Computed values

## TiAl3-type Pd3In [I4/mmm], at 300 K
r²SCAN results
remark: metallic, and in good metals electrons carry most of the heat; the lattice part leaves out scattering by electrons, so may be too high
electronic thermal conductivity by Wiedemann Franz at 300 K: 170 W/(m K)
lattice thermal conductivity within one 100 nm grain (a): 4.7 W/(m K)
lattice thermal conductivity within one 100 nm grain (b): 4.7 W/(m K)
lattice thermal conductivity within one 100 nm grain (c): 6.3 W/(m K)